| Compound | Space group | Theory | Unscreened Drude ħω_p [eV] | ħω of the lowest plasmon [eV] | −Re(ε)/Im(ε) at a wavelength of 633 nm | Solar absorptance at zero transmittance [%] | Visible light transmittance of a 10 nm film [%] | Average interband ε₂ between 800 and 2500 nm |
|---|---|---|---|---|---|---|---|---|
| Ca2Pt6B | Fm-3m | DFT-r2SCAN | 4.11 | 13.61 | 0.17 | 41 | 20 | 24 |